Calculated properties

Within DFT-LDA, triclinic ordered In<sub>0.5</sub>Al<sub>0.5</sub>Se (P-1, triclinic) is found to have an electron effective mass m* of 0.19 m₀.